Simulation summary

[DFT (r2SCAN)] palladium mercury boride Pd6Hg2B (#225), (111)-oriented surface, slab: large: E_ads of CH (r2SCAN) = 2.65 eV